| formula | space group | functional | EPC constant λ at an n-type doping level of 0.05 electrons/atom (r2SCAN) | ω_log (r2SCAN, electron doping of 0.05 e/atom) [meV] | anisotropic T_c at a doping of 0.05 electrons per atom (r2SCAN) [K] | superconducting critical temperature T_c with 0.05 added electrons per atom in r2SCAN [K] |
|---|---|---|---|---|---|---|
| tetragonal CaLa2Ta2N6 | I4/mmm | r2SCAN | 0.30 | 25.1 | 0.1 | 0.1 |